Calculated properties

BeGa2O4 in P21/m, No. 11 / r²SCAN / theoretical band gap 3.48 eV
La3AlS6 in Cmc21 / HSE06+D3 / theoretical band gap 3.01 eV